Computed values

[r2SCAN + Landauer transport] Al-site Ni in the Σ5 (310)/[001] symmetric tilt GB of RuAl with the CsCl structure, 3.55 solute atoms per nm² (remark: this method missed its lab check on pure metals' clean boundaries; what a magnetic solute adds depends strongly on the functional; the functionals differ on the solute's moment; may not be converged): additional specific resistance due to the solute = 0.15 fΩ m², specific resistance = 2.54 fΩ m², average reflection probability R = 76.8 %, Landauer conductance divided by cross-sectional area = 0.3023 ×10¹⁵ S/m²
[PBEsol on r2SCAN geometries] Au (Fm-3m), Al on Au's site at the top of the slip by 1/6[11-2] on (111) (remark: not checked against measurements): E_seg at the site nearest the fault plane, negative for binding = -0.027 eV
[a collision-limit estimate on PBE0-D3(BJ)] the gas-phase reaction RuI2 → RuI + I (remark: not checked against measurements; spin-orbit coupling is treated only roughly): log10 of an upper bound on the high-pressure rate constant in s⁻¹ at 200 °C = -13.6, log10 of an upper bound on the high-pressure rate constant in s⁻¹ at 300 °C = -8.4, log10 of an upper bound on the high-pressure rate constant in s⁻¹ at 400 °C = -4.7
[CCSD(T)//ωB97X-D3(BJ)] gas-phase dissociative electron attachment e⁻ + RuCpCl → RuCp⁻ + Cl (remark: not checked against measurements; some of this molecule's thresholds have a large triples correction; a ground state's spin is unsure): thermochemical onset at 0 K = 4.52 eV
[HSE] regular O atom near the interface of amorphous Al2O3 on cubic bixbyite (Ia3̄) In2O3(001), 5.1 Å into the amorphous Al2O3 from interface 2, total charge +1, reaction: O-H → H on another O, sought towards the channel's middle (remark: one path at one site in one model; not checked against measurements): barrier height for the reverse reaction = 0.37 eV
[transition-state theory on rev-vdW-DF2//r2SCAN+rVV10] native cobalt oxide, modelled as wurtzite CoO(0001) with 5.7 bridging OH/nm², (cyclopentadienyl)trimethoxohafnium adsorbed, 1.40 nm² cell, gas at 10 Pa (remark: not checked against measurements; includes a rearrangement of the surface; this method nearly closes the oxide's gap): base-10 logarithm of the equilibrium fractional coverage of the intact adsorbate at 250 °C, without reactions = -2.3
[transition-state theory on ωB97M-V//r2SCAN+rVV10] amorphous HfO2 with 6.7 OH per 100 Å² of surface, bis(ethylcyclopentadienyl)ruthenium adsorbed on a full inhibitor layer of acetic acid (bound by AcOH + OH* → C2H3O2* + H2O; 6.7 per nm²), less one molecule per cell,, 1.19 nm² cell (remark: not checked against measurements; one patch of a glass that a learned potential made; with estimated vibrations): molecular desorption activation energy from the local Arrhenius slope at 250 °C = 0.66 eV, log10 of the rate constant for non-dissociative desorption in s⁻¹ at 150 °C = 10.4, log10 of the rate constant for non-dissociative desorption in s⁻¹ at 250 °C = 11.9, log10 of the rate constant for non-dissociative desorption in s⁻¹ at 350 °C = 12.9
[ωB97X-D3(BJ)] gaseous SeCl(SMe)⁺, doublet, cation of: chloro(methanethiolato)selenium: ZPE correction = 1.113 eV, lowest harmonic frequency = 64 cm-1, highest harmonic frequency = 3198 cm-1
[ωB97M-V//PBE0-D3(BJ)] gaseous Ru(PF3)3 (remark: a ground state's spin is unsure): spin multiplicity of the ground state = 1
[r2SCAN+rVV10] 180° (100) wall between ferroelectric domains of Pca21 orthorhombic ZrO2, with the tetragonal pattern kept and the polar layers shifted by half a cell, strained across the polar axis by 0% along a and -3% along b (remark: not checked against measurements): areal energy density of the domain wall = 499.4 mJ/m², areal energy barrier for the whole domain wall to move by one step, oxygen not leaving its cation tetrahedron = 3.7 mJ/m², polarization discontinuity across the wall, O retained in its cation tetrahedron = 120.8 μC/cm2, excess length normal to the domain wall = 10 pm
[r²SCAN] zinc-blende Ge0.5Si0.5, interstitial As atom (As_i): Bader charge on As for defect charge state q = +1 = -0.44 e, Bader charge on As for defect charge state q = 0 = -0.51 e, Bader charge on As for defect charge state q = -1 = -0.95 e
[r2SCAN with a full core hole] underdense amorphous InGaZnO4 of density 5.53 g/cm³, O atom (neighbours In at 2.04 Å (which has 5 O), In at 2.10 Å (5 O), In at 2.11 Å (6 O)), defect-free, quenched sample 2, 1 eV broadening, energy scale calibrated to ZnO's measured peak (remark: such values missed their lab check; a learned potential made the glass): rising-edge energy at 0.25 Mb in the O K-edge absorption spectrum = 531.45 eV, centroid energy of the O K-edge absorption spectrum between 528 and 548 eV = 538.24 eV, X-ray absorption peak energy E_p (O K edge, 1st of 3 peaks) = 533.2 eV, O K-edge XAS peak position (peak 2 of 3) = 536.3 eV, O K-edge XAS peak energy E_peak (3rd of 3) = 539.6 eV
[PBEsol ΔSCF on r2SCAN+rVV10 geometries] clean (110) surface of molybdenum, surface Mo atom (bonded to 10 Mo, and to O of the adsorbate; 0.1 Å above the adsorbate-free surface's top heavy atom; one of 2 alike) beside intact adsorbed iPrOH, coverage 0.89 per nm²: Mo 3d5/2 core-level binding energy (CLBE, Fermi-level reference, aligned to one measured peak) = 227.80 eV, ΔBE(Mo 3d5/2) vs. the substrate peak = -0.10 eV
[r2SCAN on HSE06 geometries] AlN, Si replacing N (SiN), charge 0, spin 1/2, about C1 symmetry, nucleus: Al with 3 N at 1.88 to 1.89 Å and 1 Si at 2.25 Å, 2.25 Å from the atom with the most spin (remark: the isotropic part lacks core polarization): isotropic ²⁷Al HFCC = -14.9 MHz, ²⁷Al anisotropic hyperfine constant b (A∥ = a + 2b) = 0.42 MHz
[r2SCAN+rVV10 on rescaled rev-vdW-DF2 geometries] Ti in place of one Ru atom in the top plane of the stepped Ru(10-15) surface (remark: the same calculation in rev-vdW-DF2 missed its lab check on pure metals): substitutional formation energy E_form (Ti supplied by solid titanium, Ru removed to solid ruthenium) = -1.73 eV, energy change on moving the impurity to this site from an equivalent site 3.9 Å below the surface = -0.43 eV
[r2SCAN+rVV10] bare tungsten(110), reaction MoCl5 → MoCl4* + Cl* at a full inhibitor layer of p-toluidine (bound by toluidine → C7H8N* + ½ H2; 2.0 per nm²), 1.48 nm² cell (remark: the inhibitors move aside, over an unknown barrier): transition-state Bader charge of the reacting Mo atom = 1.44 e, transition-state Bader charge of the reacting Cl atom = -0.65 e